Calculated properties

KAuSe2O8 [P-1, No. 2] was studied in PBE0, where its calculated lowest direct bandgap equals 4.693 eV and its median optical transition energy E_med equals 10.19 eV.